Computed values

rhombohedral Te₂Se [R3m]; r²SCAN+rVV10 shifted to the HSE06 gap; ordinary-ray index of refraction at a wavelength of 589 nm: 5.82; nc(589 nm): 7.06
SrFeSbO5 [C2/c]; r²SCAN+U shifted to the HSE06 gap; refractive index n for 589 nm light polarised at 28° to the c axis: 1.90; real part of the refractive index at 589 nm with the electric field 51° off the a axis: 1.94; refractive index nb at 589 nm: 1.98
rhombohedral ErPuI₆ [R3̄]; r²SCAN+rVV10 shifted to the HSE06 gap; ordinary-ray index of refraction at a wavelength of 589 nm: 2.15; nc(589 nm): 2.17
Lu2Zr2O7 [C2/m]; r²SCAN shifted to the HSE06 gap; refractive index at 589 nm nearly normal to the ab plane: 1.88; refractive index nb at 589 nm: 1.90; real part of the refractive index at 589 nm with the electric field 6° off the a axis: 1.91
orthorhombic BaCu₂Te₂ [Pnma]; r²SCAN+rVV10 shifted to the HSE06 gap; refractive index n along [100] at λ = 589 nm: 3.62; refractive index nb at 589 nm: 3.44; nc(589 nm): 3.91
monoclinic ThVO₄F [C2/m]; r²SCAN shifted to the HSE06 gap; refractive index nb at 589 nm: 1.87; refractive index at 589 nm nearly parallel to a*: 1.96; refractive index n for 589 nm light polarised at 6° to the c axis: 1.99
laurionite-type Pb(OH)I; r²SCAN shifted to the HSE06 gap; refractive index n along [100] at λ = 589 nm: 2.38; refractive index nb at 589 nm: 2.42; nc(589 nm): 2.50
monoclinic NaVO₂(IO₃)₂·H₂O [P2₁]; r²SCAN+rVV10 shifted to the HSE06 gap; refractive index nb at 589 nm: 1.96; refractive index at 589 nm nearly parallel to a*: 2.04; refractive index n for 589 nm light polarised at 5° to the c axis: 2.11
hexagonal Eu₇H₁₂Br₂ [P6̄]; r²SCAN shifted to the HSE06 gap; ordinary-ray index of refraction at a wavelength of 589 nm: 2.72; nc(589 nm): 2.66
triclinic MnVF₆ [P1̄]; r²SCAN+U shifted to the HSE06 gap; RI at 589 nm (vibration direction 43° from b): 1.87; real part of the refractive index at 589 nm with the electric field 30° off the a axis: 2.12; refractive index n for 589 nm light polarised at 42° to the c axis: 2.16
monoclinic Ba₃AgNb₂O₉ [C2/m]; r²SCAN shifted to the HSE06 gap; real part of the refractive index at 589 nm with the electric field 34° off the a axis: 2.17; refractive index n for 589 nm light polarised at 48° to the c axis: 2.54; RI at 589 nm (vibration direction 32° from b): 3.00
orthorhombic RuSeS [Fdd2]; r²SCAN shifted to the HSE06 gap; refractive index n along [100] at λ = 589 nm: 5.16; refractive index nb at 589 nm: 4.55; nc(589 nm): 4.35
Cs4PuO5 [I4]; r²SCAN+rVV10 shifted to the HSE06 gap; ordinary-ray index of refraction at a wavelength of 589 nm: 1.93; nc(589 nm): 1.85
Sr6Co(CN2)2N3 [P21212]; r²SCAN shifted to the HSE06 gap; refractive index n along [100] at λ = 589 nm: 2.36; refractive index nb at 589 nm: 2.17; nc(589 nm): 2.41
RbInO2 [R-3m]; r²SCAN shifted to the HSE06 gap; ordinary-ray index of refraction at a wavelength of 589 nm: 1.96; nc(589 nm): 1.89
tetragonal SrEuH₂Br₂ [P4mm]; r²SCAN shifted to the HSE06 gap; ordinary-ray index of refraction at a wavelength of 589 nm: 1.98; nc(589 nm): 1.96